First-principles data

With PET-OMAD-S (machine-learned potential), we obtain for ScRhIn5 (space group P4/mmm) a formation energy of -0.40 eV atom⁻¹. Calculations on Pb3S2BrCl (space group Cm) with GGA-PBEsol yield a formation energy of -0.78 eV atom⁻¹. With r²SCAN, we obtain for nickel tantalate (space group C2/m) a formation energy of -2.59 eV atom⁻¹. Calculations on BaCu4Sb2 (space group Cmmm) with GGA-PBEsol yield a formation energy of -0.25 eV atom⁻¹. With r²SCAN, we obtain for La2AgZn3 (space group Cm) a formation energy of -0.37 eV atom⁻¹. With rev-vdW-DF2, we obtain for La2YHf (space group Pmmm) a formation energy of 0.16 eV atom⁻¹. Calculations on CuIn2 (space group R-3m) with DFT-LDA (remark: doubtful: it includes the strain energy of another functional's geometry) yield a formation energy of 0.21 eV atom⁻¹. Calculations on HfPd4Au (space group F-43m) with BLYP yield a formation energy of -0.41 eV atom⁻¹. With r²SCAN, we obtain for Cd2Zn4SeS5 (space group P1) a formation energy of -0.91 eV atom⁻¹. With HSE, we obtain for Ca2AuSb (space group P4/mmm) (remark: doubtful: it includes the strain energy of another functional's geometry) a formation energy of -0.86 eV atom⁻¹. Calculations on TaVB4 (space group P6/mmm) with HSE (remark: doubtful: it includes the strain energy of another functional's geometry) yield a formation energy of -0.76 eV atom⁻¹. With HSE, we obtain for Cd3In2GaSb3S3 (space group Cm) (remark: doubtful: it includes the strain energy of another functional's geometry) a formation energy of -0.46 eV atom⁻¹. With TM, we obtain for HfNb3CN3 (space group Amm2) (remark: doubtful: it includes the strain energy of another functional's geometry) a formation energy of -1.23 eV atom⁻¹. With r2SCAN+rVV10+SOC, we obtain for LiCd2AlS4 (space group I-42m) a formation energy of -1.18 eV atom⁻¹. Calculations on MgHf2Ti (space group P4/mmm) with HSE yield a formation energy of 0.06 eV atom⁻¹. With PET-OMat-S (machine-learned potential), we obtain for Hg4BeSe2Te3 (space group Imm2) a formation energy of -0.19 eV atom⁻¹. With r2SCAN+rVV10, we obtain for CaBa2Br6 (space group R-3m) a formation energy of -2.54 eV atom⁻¹. With r2SCAN+D3(BJ)-ATM, we obtain for Nb5Mo3C4 (space group Cm) a formation energy of -0.45 eV atom⁻¹. With OFR2, we obtain for Mg2CdZnSe3S (space group Amm2) a formation energy of -1.04 eV atom⁻¹. Calculations on Rb4TlF5 (space group I4) with r2SCAN+D4 yield a formation energy of -2.68 eV atom⁻¹. With HSE, we obtain for Sc2Te (space group P63/mmc) (remark: doubtful: it includes the strain energy of another functional's geometry) a formation energy of -0.74 eV atom⁻¹. With HSE06+D3(BJ), we obtain for TaPt2S5Te (space group Cm) a formation energy of -0.59 eV atom⁻¹. With MACE-MPA-0 (machine-learned potential), we obtain for Ca2PdH4 (space group I4/mmm) a formation energy of -0.62 eV atom⁻¹. With GGA-PBEsol, we obtain for KCa2InBr6 (space group R3) a formation energy of -1.82 eV atom⁻¹. With r²SCAN, we obtain for SnGeO4 (space group Cmmm) a formation energy of -1.83 eV atom⁻¹. With DFT-LDA, we obtain for Bi4S4Br2ICl (space group Fmm2) a formation energy of -0.68 eV atom⁻¹. With BEEF-vdW, we obtain for Na2HgS2 (space group I4/mmm) a formation energy of -0.80 eV atom⁻¹. Calculations on LaNiGe2Si (space group I4mm) with r2SCAN+rVV10 yield a formation energy of -0.67 eV atom⁻¹. With r2SCAN+D4, we obtain for K3Ag3AsP (space group R3m) a formation energy of -0.39 eV atom⁻¹. Calculations on RhZnSn (space group F-43m) with TPSS yield a formation energy of -0.28 eV atom⁻¹. Calculations on Pb3S2Se (space group I4/mmm) with HSE yield a formation energy of -0.56 eV atom⁻¹. Calculations on Co10SiGe (space group C2/m) with r²SCAN yield a formation energy of -0.05 eV atom⁻¹.